* MnCrTi2O6 in P1: r2SCAN+U energetic preference for ferromagnetism over the lowest-lying alternative ordering -55 meV per magnetic atom
* Han purple (BaCuSi2O6) in P4/mmm: r²SCAN energetic preference for ferromagnetism over the lowest-lying alternative ordering -8.1 meV per magnetic atom
* LiNiFeO3 in Pm: r2SCAN+U energetic preference for ferromagnetism over the lowest-lying alternative ordering -96 meV per magnetic atom
* Na3Cu2OsO6 in C2/m: r²SCAN energetic preference for ferromagnetism over the lowest-lying alternative ordering -59 meV per magnetic atom
* RbCrCl3 in Pm-3m: GGA-PBE energetic preference for ferromagnetism over the lowest-lying alternative ordering 75 meV per magnetic atom
* RbFe2Br7 in C2: r2SCAN+rVV10 energetic preference for ferromagnetism over the lowest-lying alternative ordering -46 meV per magnetic atom
* Na3Mn3BiP2 in C2/m: r2SCAN+rVV10 energetic preference for ferromagnetism over the lowest-lying alternative ordering -456.8 meV per magnetic atom
* AgIrF6 in R-3: r2SCAN+rVV10 energetic preference for ferromagnetism over the lowest-lying alternative ordering 14 meV per magnetic atom